First-principles data

a parallel bilayer of WSe2 with its upper layer shifted 1/6 of the cell's long diagonal from AbA AbA stacking, under a vertical pressure of 4 GPa, sites lettered from the bottom, anions in capitals, AbA BcB is at 1/3 by r2SCAN+rVV10 (remark: not checked against measurements) -> relative enthalpy ΔH with respect to AbA BcB stacking 119.19 meV per unit cell, vertical distance between the nearest atomic planes of adjacent layers 3.234 Å, potential step (top vacuum minus bottom vacuum) -18.8 mV
intermediate structure of parallel bilayer MoS2 halfway between the AbA BcB and AbA CaC configurations, vertical pressure Pz = 0.5 GPa, site labels in bottom-up order, uppercase anions by optB86b-vdW (remark: not checked against measurements; sensitive to the choice of valence shells) -> relative enthalpy ΔH with respect to AbA BcB stacking 18.50 meV per unit cell, vertical distance between the nearest atomic planes of adjacent layers 3.091 Å
intermediate structure of parallel bilayer WS2 halfway between the AbA BcB and AbA CaC configurations, vertical pressure Pz = 2 GPa, site labels in bottom-up order, uppercase anions by HSE06-D3(BJ) on r2SCAN+rVV10 geometries (remark: not checked against measurements; sensitive to the layer spacing, which this method didn't relax) -> relative enthalpy ΔH with respect to AbA BcB stacking 37.05 meV per unit cell
parallel bilayer of H-MoTe2 midway between AbA BcB and AbA CaC stacking, vertical pressure Pz = 2 GPa, site labels in bottom-up order, uppercase anions by HSE06-D3(BJ) on r2SCAN+rVV10 geometries (remark: not checked against measurements; sensitive to the layer spacing, which this method didn't relax) -> relative enthalpy ΔH with respect to AbA BcB stacking 63.93 meV per unit cell
intermediate structure of parallel bilayer MoSe2 halfway between the AbA BcB and AbA CaC configurations, vertical pressure Pz = 1 GPa, site labels in bottom-up order, uppercase anions by LDA (remark: not checked against measurements) -> relative enthalpy ΔH with respect to AbA BcB stacking 28.43 meV per unit cell, vertical distance between the nearest atomic planes of adjacent layers 3.062 Å